Task: estimate the PBEsol result for cubic O6Ra2TaTl (space group Fm-3m) (remark: doubtful).
Answer: hole mass (harmonic mean over directions) 0.741 m_e